Computed values

CdZnSSe in Cm, No. 8, at 0.5 GPa
functional: PBEsol
lowest zone-center optical phonon frequency (negative if imaginary): 39.33 cm-1